Calculated properties

| Formula | Symmetry | Case | Method | Remark | Surface energy [J/m²] |
|---|---|---|---|---|---|
| In3 N1 P2 | Imm2 | (010)-oriented surface, film 11.9 angstroms in thickness | GGA-PBEsol | - | 0.70 |
| Ti3InAl2 | P4/mmm | (110) surface, 6.1 Å film | r²SCAN | - | 1.68 |
| Cd4 S1 Se2 Te1 | I-42m | (100)-oriented surface, film 12.2 angstroms in thickness | r²SCAN | doubtful: the cell's symmetry or starting geometry may have kept it from a lower structure | 0.70 |
| Hg1 S3 Zn2 | Imm2 | (100)-oriented surface, film 3.9 angstroms in thickness | GGA-PBEsol | - | 0.32 |
| Ti2PdNi2 | P4/mbm | (100) surface, 13.5 Å film | EAM (force field) | - | 1.53 |
| RbSb | P21/c | (010) surface, 7.2 Å film | GGA-PBEsol | - | 0.30 |
| Mo6 Ni7 | R-3m | (10-11)-oriented surface, film 8.0 angstroms in thickness | EAM (force field) | - | 2.25 |
| Ru1 Ti4 | R-3m | (10-10)-oriented surface, film 6.4 angstroms in thickness | PET-MAD-S 1.6 (machine-learned potential) | - | 2.52 |